When a shorted metal-ferroelectric-metal structure of Pca2_1 Hf0.5Zr0.5O2(111) with Ru(0001) as top and bottom electrodes (4 cation planes thick, ordered alloy, hcp Ru strained to fit the film, abrupt single-domain model, polarization counted from cubic fluorite, at the interface that the polarization points away from) is calculated with r²SCAN+rVV10 (remark: not checked against measurements), the density of atomic contacts across the interface between film-side Hf and electrode-side Ru is 15.5 per nm², the d_min(Hf_film–Ru_electrode) is 3.00 Å and the average contact length d_avg from hafnium in the film to ruthenium in the electrode is 3.43 Å.